Computed values

Task: estimate the hybrid DFT (HSE06) result for SnTiMn2O6 (space group #146) (same cell size and shape as Mn2ZrSnO6).
Answer: calculated electronic band gap 2.78 eV

Q: What does MACE-MPA-0 (machine-learned potential) give for anti-K2NiF4-type Ca4As2O (+1% axial strain in the [001] direction) (remark: without LO-TO splitting)?
A: The ω_max(Γ) is 403 cm^-1.

Task: estimate the HSE06@PBE result for In2GeSiO7 (space group #8) (-1% axial strain in the [100] direction).
Answer: calculated electronic band gap 4.25 eV

Q: What does DFT (PBE) give for Tb2Zr2Co3P8 (space group P-4m2)?
A: The mean atomic volume is 16.1 Å3/atom.

Q: What does SevenNet-0 (machine-learned potential) give for Cd4SSeTe2 (space group #12)?
A: The Voigt–Reuss–Hill shear modulus is 16.37 GPa and the Young's modulus (Voigt–Reuss–Hill average) is 44.60 GPa.

Q: What does DFT (PBEsol) give for ScCuNa2F6 (space group #225)?
A: The mean atomic volume is 14.1 Å3/atom.

Q: What does DFT (PBEsol) give for B5N2As3 (space group Imm2) (at 8 GPa)?
A: The calculated electronic band gap is 0.00 eV.

Task: estimate the HSEsol result for a sheet of BN (biaxial strain ε_∥ = +2.25%).
Answer: calculated lowest direct band-gap energy E_dir 5.879 eV